barium zirconium oxide BaZrO3 in #74 / DFT-PBEsol / unit cell dimension a 5.905 Å / unit-cell edge length b 8.342 Å / c-axis lattice parameter 5.918 Å
In6NP3As2 in Pm / DFT-r2SCAN / unit cell dimension a 7.139 Å / unit-cell edge length b 4.114 Å / c-axis lattice parameter 10.06 Å
intermetallic FeCo2Ni in #160 / DFT-PBEsol / unit cell dimension a 2.460 Å / c-axis lattice parameter 24.25 Å
Ti4RuFe3 in P4/mmm / DFT-r2SCAN / unit cell dimension a 2.976 Å / c-axis lattice parameter 11.88 Å / density ρ 7.259 g/cm^3 / mean NN distance 2.569 Å / separation of the closest pair of atoms 2.561 Å
cesium manganese hydride Cs3MnH5 in #140 / DFT-r2SCAN / unit cell dimension a 8.330 Å / c-axis lattice parameter 12.57 Å
thallium chromium selenide TlCr3Se5 in #2, Mn dopant on a Cr site (MnCr) (site 3 of 4), substitution level 1/12 / DFT-PBEsol / unit cell dimension a 3.626 Å / unit-cell edge length b 10.09 Å / c-axis lattice parameter 11.21 Å / avg. dopant–NN distance (6 neighbors) 2.527 Å / per-atom volume change ΔV/V_0 0.075 %
CuAuTeSe3 in #11, Bi dopant on a Te site (BiTe), substitution level 1/8 / DFT-r2SCAN / unit cell dimension a 4.719 Å / unit-cell edge length b 7.546 Å / c-axis lattice parameter 8.311 Å / avg. dopant–NN distance (3 neighbors) 2.762 Å / per-atom volume change ΔV/V_0 -0.034 %
Ruddlesden–Popper Ti2Sr3O7 in #139, Ag dopant on a Sr site (AgSr) (12-fold site), substitution level 1/6 / DFT-r2SCAN / unit cell dimension a 3.895 Å / c-axis lattice parameter 20.41 Å / avg. dopant–NN distance (12 neighbors) 2.777 Å / per-atom volume change ΔV/V_0 -0.574 %
scandium silicide Sc3Si5 in #157, Al dopant on a Si site (AlSi) (6-fold site), substitution level 1/15 / DFT-r2SCAN / unit cell dimension a 6.331 Å / c-axis lattice parameter 3.877 Å / avg. dopant–NN distance (2 neighbors) 2.472 Å / per-atom volume change ΔV/V_0 1.021 %
zirconium sulfide ZrS2, two-dimensional (2D) nanosheet / DFT-r2SCAN / unit cell dimension a 3.693 Å / geometric thickness (center to center of the outermost atoms) 2.871 Å
intermetallic MnAl in #221, W dopant on an Al site (WAl), doped with 25% tungsten / DFT-r2SCAN (remark: doubtful: the run may have ended in a false, metastable or unconverged electronic or spin state) / unit cell dimension a 2.932 Å / avg. dopant–NN distance (8 neighbors) 2.539 Å / per-atom volume change ΔV/V_0 -9.130 %
intermetallic SrPt2GaAl in #119, Ir dopant on a Pt site (IrPt), substitution level 1/10 / DFT-r2SCAN / unit cell dimension a 4.220 Å / c-axis lattice parameter 11.14 Å / avg. dopant–NN distance (5 neighbors) 2.535 Å / per-atom volume change ΔV/V_0 -0.441 %
InBi2Sb3Te9 in #156, Ge dopant on a Bi site (GeBi) (site 1 of 2), substitution level 1/6 / r2SCAN+D3(BJ) / unit cell dimension a 4.293 Å / c-axis lattice parameter 30.82 Å / avg. dopant–NN distance (6 neighbors) 3.070 Å / per-atom volume change ΔV/V_0 -1.460 %
Ag2AuGaF6 in C2/m / DFT-HSE06 / unit cell dimension a 7.127 Å / unit-cell edge length b 8.749 Å / c-axis lattice parameter 5.240 Å / density ρ 6.593 g/cm^3 / mean NN distance 1.993 Å / conventional-cell β 113.1 deg
BiAuOS in #67 / DFT-r2SCAN / unit cell dimension a 5.652 Å / unit-cell edge length b 5.671 Å / c-axis lattice parameter 9.212 Å / density ρ 10.21 g/cm^3 / mean NN distance 2.368 Å / mean S–neighbor distance (2 nearest neighbors) 2.387 Å
Mg3Cd2Zn3S8 in Pm, Se substituting for S (site 6 of 8), 1 in 16 / DFT-r2SCAN / unit cell dimension a 6.902 Å / unit-cell edge length b 3.980 Å / c-axis lattice parameter 13.03 Å / avg. dopant–NN distance (4 neighbors) 2.499 Å / per-atom volume change ΔV/V_0 0.935 %